Computed values

## In replacing Hf near the interface of an amorphous HfO2 layer on amorphous InGa3Zn2O8, at a depth of 0.4 Å in amorphous HfO2 from interface 1, 6-fold coordinated by O
r2SCAN results
remark: one site in one model; shallow levels aren't counted
thermodynamically stable charge state with EF at the valence band maximum of amorphous InGa3Zn2O8: 1 e
thermodynamically stable charge state for EF at the a-InGa3Zn2O8 CBM: -1 e